## Ru₅Ti (space group Cmmm)
GGA-PBEsol results
formation enthalpy: -0.10 eV per atom

## Mo3S2SeTe3 (space group Cm)
r2SCAN+D3(BJ) results
formation enthalpy: -0.61 eV per atom

## GeHfTi (space group Ima2)
HSE results
formation enthalpy: -0.65 eV per atom

## C₄Si₄SnTa (space group P3m1)
r2SCAN-L results
formation enthalpy: 0.15 eV per atom

## Ag₂InScTi₂ (space group I4mm)
DFT-LDA results
remark: doubtful: it includes the strain energy of another functional's geometry
formation enthalpy: -0.11 eV per atom

## AlAsN₂Ti₄ (space group P-6m2)
PET-MAD-S 1.6 (machine-learned potential) results
formation enthalpy: -1.36 eV per atom

## As₃BiS₆ (space group Pmc2₁)
vdW-DF-cx results
remark: doubtful: it includes the strain energy of another functional's geometry
formation enthalpy: -0.26 eV per atom

## BaPt₃Si₂ (space group P6/mmm)
r²SCAN results
formation enthalpy: -0.83 eV per atom

## BaPbSSe (space group R3m)
PET-OMAD-S (machine-learned potential) results
formation enthalpy: -1.29 eV per atom

## CaCu2Zn2 (space group I4/mmm)
AM05 results
formation enthalpy: -0.11 eV per atom

## AgAs₃Au₄Ba₂ (space group P-4m2)
PBEsol+D3(BJ) results
formation enthalpy: -0.53 eV per atom

## Al₂As₄In₃P (space group R3m)
DFT-LDA results
formation enthalpy: -0.29 eV per atom

## Al₄Cu₃Ru (space group P4/mmm)
SOGGA results
formation enthalpy: -0.35 eV per atom

## TlSnCl3 (space group R-3)
r2SCAN+rVV10 results
formation enthalpy: -1.20 eV per atom

## Cu₂SSiTe₃Zn (space group Cm)
r²SCAN results
formation enthalpy: -0.31 eV per atom

## LiPS₄Zn (space group I-4)
DFT-LDA results
formation enthalpy: -0.76 eV per atom

## Be₂Hg₃Se₅ (space group R3m)
SevenNet-0 (machine-learned potential) results
formation enthalpy: -0.32 eV per atom

## AuLaPd₂ (space group P4/mmm)
GGA-PBEsol results
formation enthalpy: -0.71 eV per atom

## AlAs₄GaIn₄P₂ (space group Cm)
PBEsol+D3 results
remark: doubtful: it includes the strain energy of another functional's geometry
formation enthalpy: -0.24 eV per atom

## Na2SrSnCl6 (space group R3)
r²SCAN results
formation enthalpy: -2.00 eV per atom

## CHfSeZr (space group P-6m2)
HSE results
formation enthalpy: -1.36 eV per atom

## CdHg4Se4Te (space group I-4m2)
MACE-MPA-0 (machine-learned potential) results
formation enthalpy: -0.29 eV per atom

## AlAsCd₂N₄ (space group Pmn2₁)
PET-OMat-S (machine-learned potential) results
formation enthalpy: -0.12 eV per atom

## Ti6PdSn2 (space group P-62m)
HSE results
formation enthalpy: -0.35 eV per atom

## Ag₂B (space group P-3m1)
DFT-LDA results
formation enthalpy: 0.28 eV per atom

## HfZrSnSe6 (space group R3)
GGA-PBEsol results
remark: doubtful: it includes the strain energy of another functional's geometry
formation enthalpy: -0.93 eV per atom

## AlCu₅ (space group F-43m)
r2SCAN+SOC results
formation enthalpy: 0.02 eV per atom

## CuHfNiRh (space group Pmmm)
WC results
formation enthalpy: -0.56 eV per atom

## Br₄Ga₂HgPb (space group C2/m)
PET-OMat-S (machine-learned potential) results
formation enthalpy: -0.72 eV per atom

## Al6PSb5 (space group Pmm2)
r²SCAN results
formation enthalpy: -0.32 eV per atom

## AlIr₂Sn₂ (space group P-3m1)
vdW-DF-cx results
formation enthalpy: -0.42 eV per atom

## PbSSeSr (space group P4/mmm)
GGA-PBEsol results
formation enthalpy: -1.32 eV per atom